{"formula": "adsorbate-free Rh (111) facet", "case": "surface Rh atom (bonded to 9 Rh, and to N of the adsorbate; 0.3 Å above the adsorbate-free surface's top heavy atom; one of 3 alike) beside intact adsorbed HfCp(NMe2)3, coverage 1.01 per nm²", "xc": "r2SCAN on r2SCAN+rVV10 geometries", "net Bader charge of the rhodium atom in the ground state [e]": 0.00, "Bader atomic charge q(Rh) in the core-hole final state, hole charge counted [e]": -0.09}